Simulation summary

PET-MAD-S 1.6 (machine-learned potential) run on hcp Pd (space group P63/mmc), neutral B interstitial, 36-atom cell, from the pure elements finished: defect formation enthalpy ΔH_f = -1.22 eV